Compound  Case  Functional  Net moment [μB per atom]
TaCuZn2 intermetallic  (110) thin film, about 8 Å thick, with Co for the outermost Cu  DFT (r2SCAN)  0.18